With r2SCAN+rVV10, we obtain for a Bi_Y center in M-NbYO4 (1 in every 4 substituted) a substitution energy of 7.16 eV.